HSE06 hybrid DFT run on cubic diamond (C), (110) face, outermost layer a half layer of C, subsurface C, from the bulk band edges finished: ionization energy = 6.17 eV [expt.: C (diamond, Fd-3m): ionisation energy 6.02 eV (298 K, photoelectric threshold)]